DFT results

A nearest-neighbor Zn<sub>Al</sub>–Zn<sub>Al</sub> pair in alpha-aluminum(III) oxide (space group No. 167) (charge -1, spin 1/2, about C1 symmetry) was studied in r2SCAN on HSE06 geometries (remark: HSE06, which gave the structure, may spread the hole too far), where its N↑ − N↓ summed over all Al atoms equals -0.01 electrons, its N↑ − N↓ summed over all O atoms equals 0.85 electrons and its N↑ − N↓ summed over all Zn atoms equals 0.16 electrons.